{"compound": "Na4B2O5", "space_group": "C2/c, no. 15", "method": "r²SCAN", "maximum polar-mode LO frequency ωLO [cm⁻¹]": 1447}
{"compound": "CuLaBaSeS2", "space_group": "Cmcm, no. 63", "method": "r2SCAN and r2SCAN+rVV10", "maximum polar-mode LO frequency ωLO [cm⁻¹]": 283}
{"compound": "Ge3P4", "space_group": "P-43m, no. 215", "method": "r²SCAN", "maximum polar-mode LO frequency ωLO [cm⁻¹]": 386}
{"compound": "CaPt3O6 (calcium platinum oxide)", "space_group": "Cmmm, no. 65", "method": "r²SCAN", "maximum polar-mode LO frequency ωLO [cm⁻¹]": 685}